DFT results

Formula, Symmetry, Case, Functional, Remark, "Change in work of separation per Si solute atom vs. the undoped crystal, without surface relaxation [eV]", Maximum traction under rigid separation (estimated at the r2SCAN peak-traction opening) [GPa], Relative change in cohesive strength vs. the pure crystal (estimated at the r2SCAN peak-stress separation) [%]
Ge, Fd-3m, "cleavage through a sheet of Si on Ge sites in the (100) plane, 1.55 Si per nm² or 1 per 4 primitive cells of the plane, neutral cell, cut between atomic planes 1.42 Å apart", PBEsol on rescaled r2SCAN geometries, not checked against measurements; may be of another magnetic state, 0.48, 21.8, 4.7